DFT results

| formula | space group | method | result |
|---|---|---|---|
| Cs3NaAg2Bi2 | Pm | r2SCAN shifted to the HSE06 gap + SOC | index of refraction at 589 nm along a principal axis tilted 16° from a 2.92; refractive index at 589 nm at 29° to the c axis 3.89; RI at 589 nm (along b) 3.80 |
| KGe3As3 | Pnma | r2SCAN+rVV10 shifted to the HSE06 gap | refractive index na at 589 nm 3.93; RI at 589 nm (along b) 4.41; refractive index n in the crystallographic c direction at λ = 589 nm 3.66 |
| Fr2AsCl5 | I4mm | r2SCAN+rVV10 shifted to the HSE06 gap | index of refraction at 589 nm for light polarized perpendicular to the c-axis 1.92; refractive index n in the crystallographic c direction at λ = 589 nm 1.75 |
| MoPdBaO6 | P312 | r2SCAN shifted to the HSE06 gap | index of refraction at 589 nm for light polarized perpendicular to the c-axis 2.59; refractive index n in the crystallographic c direction at λ = 589 nm 2.26 |
| Bi2Sn2KCs | P3m1 | r2SCAN shifted to the HSE06 gap + SOC | index of refraction at 589 nm for light polarized perpendicular to the c-axis 4.04; refractive index n in the crystallographic c direction at λ = 589 nm 3.11 |
| K3AsO3Se | P2_1/m | r2SCAN shifted to the HSE06 gap | refractive index at 589 nm at 47° to the c axis 1.72; RI at 589 nm (along b) 1.73; index of refraction at 589 nm along a principal axis tilted 33° from a 1.89 |
| AgIrLi2H6 | P-3m1 | r2SCAN shifted to the HSE06 gap | index of refraction at 589 nm for light polarized perpendicular to the c-axis 1.98; refractive index n in the crystallographic c direction at λ = 589 nm 2.15 |
| Cs2OsO4 | Cmcm | r2SCAN+rVV10 shifted to the HSE06 gap | refractive index na at 589 nm 1.84; RI at 589 nm (along b) 1.88; refractive index n in the crystallographic c direction at λ = 589 nm 1.86 |